{"compound": "RbCrSe2", "space_group": "C2/c", "method": "GGA-PBEsol", "net magnetic moment [μB/atom]": 0.00}
{"compound": "trigonal BaSrCo₄O₈", "space_group": "No. 147", "system": "uniaxial [0001] strain of +3%", "method": "HSE", "net magnetic moment [μB/atom]": 0.00}
{"compound": "Ti4NbCu3", "space_group": "P4/mmm", "method": "r²SCAN", "net magnetic moment [μB/atom]": 0.35}
{"compound": "SmCoGe", "space_group": "P4/nmm", "method": "N12", "net magnetic moment [μB/atom]": 1.98}
{"compound": "rhombohedral H₆VO₃F₃", "space_group": "No. 160", "system": "6 GPa", "method": "GGA-PBEsol", "net magnetic moment [μB/atom]": 0.15}
{"compound": "Mn2Fe3Pt2Ni3", "space_group": "P4/mmm", "method": "r²SCAN", "remark": "not the ground state", "net magnetic moment [μB/atom]": 1.93}
{"compound": "orthorhombic TiWCo₅RuAl₄", "space_group": "No. 47", "method": "GGA-PBEsol", "net magnetic moment [μB/atom]": 0.20}
{"compound": "tetragonal Mn₂IrCo₂PtAl₂", "space_group": "No. 115", "method": "GGA-PBEsol", "net magnetic moment [μB/atom]": 1.13}
{"compound": "rhombohedral CoPd₅", "space_group": "No. 155", "system": "12 GPa", "method": "BLYP", "net magnetic moment [μB/atom]": 0.61}
{"compound": "orthorhombic ScMn₂B₆", "space_group": "No. 71", "system": "AFM, alternating (110) planes", "method": "GGA-PBEsol", "net magnetic moment [μB/atom]": 0.00}
{"compound": "Co3PtNi2", "space_group": "I41/amd", "system": "+2.4% biaxial strain in the (001) plane", "method": "r²SCAN", "net magnetic moment [μB/atom]": 1.26}
{"compound": "tetragonal Nb₃Fe₂Au", "space_group": "No. 123", "method": "GGA-PBEsol", "net magnetic moment [μB/atom]": 0.07}
{"compound": "VSeS", "space_group": "Pm", "system": "spins ferromagnetic", "method": "vdW-DF-C09", "net magnetic moment [μB/atom]": 0.16}
{"compound": "monoclinic Fe₂Pd₃Ni₃", "space_group": "No. 6", "method": "AM05", "net magnetic moment [μB/atom]": 1.04}
{"compound": "FeGe2", "space_group": "I4/mcm", "method": "AM05+SOC", "net magnetic moment [μB/atom]": 0.36}
{"compound": "D019 Fe₃Ga", "system": "(0001) plane strained biaxially by +3%", "method": "GGA-PBEsol", "net magnetic moment [μB/atom]": 1.61}